Simulation summary

- Na₂RbTeF (P4/mmm, no. 123): HLE17 CBM effective mass 0.32 m0
- ZnMg₄Se₅ (I4/m, no. 87): WC CBM effective mass 0.29 m0
- Ba₂GeO₄ (dibarium germanate) (Ama2, no. 40): LDA CBM effective mass 0.39 m0
- LaGeNO₂ (Imma, no. 74): TASK CBM effective mass 0.55 m0
- KGeH₃ (germylpotassium) (P2₁/m, no. 11): PBEsol+D3(BJ) CBM effective mass 0.63 m0
- Al₃CuP₂Se₂ (P4̄m2, no. 115): HSE06 CBM effective mass 0.42 m0
- Rb₄SSe (P4/mmm, no. 123): mBEEF CBM effective mass 0.37 m0
- CaP₄ (P2₁/c, no. 14): r²SCAN+D4 CBM effective mass 0.85 m0
- Sc₄S₃O₄ (Amm2, no. 38): HSE06 (remark: doubtful) CBM effective mass 0.32 m0
- AlSiO₃ (P3̄1m, no. 162): PBEsol CBM effective mass 1.06 m0
- Al₂GaSc₂N₅ (I4̄m2, no. 119): TM CBM effective mass 0.44 m0
- CdNb₂O₆ (cadmium metaniobate) (C2/m, no. 12): WC CBM effective mass 1.64 m0